Computed values

Compound  Space group  Case  Theory  Remark  Result
Hf2ZrS3Se3  -  sheet  PBE  -  CBM depth below vacuum 5.1 eV
Sn4C3Ge  P-43m  -  PBE+D3(BJ)  -  incompressibility 89 GPa
In3Te2S  I4/mmm  -  MACE-MPA-0 (machine-learned potential)  -  formation energy per atom -0.3 eV per atom
ordered ZnS0.5Se0.5  P-4m2  (110) in-plane biaxial strain of +1.6%  revPBE+D3  without LO-TO splitting  maximum zone-center phonon frequency (no LO-TO splitting) 302 cm^-1